MgPt2 (Cmcm) | DFT (r2SCAN) | mean Bader basin volume (Mg): 5.1 Å³ | mean Bader basin volume (Pt): 20.6 Å³
CoHfGe₂ (P4/nmm) | DFT (r2SCAN) | mean Bader basin volume (Hf): 13.7 Å³ | mean Bader basin volume (Co): 12.2 Å³ | mean Bader basin volume (Ge): 18.6 Å³
TiNbMnRu (P4mm) | DFT (r2SCAN) | mean Bader basin volume (Ti): 9.6 Å³ | mean Bader basin volume (Nb): 13.6 Å³ | mean Bader basin volume (Mn): 15.1 Å³ | mean Bader basin volume (Ru): 19.1 Å³
ZrNi3Zn9 (C2/m) | DFT (r2SCAN) | mean Bader basin volume (Zr): 15.3 Å³ | mean Bader basin volume (Ni): 13.0 Å³ | mean Bader basin volume (Zn): 13.6 Å³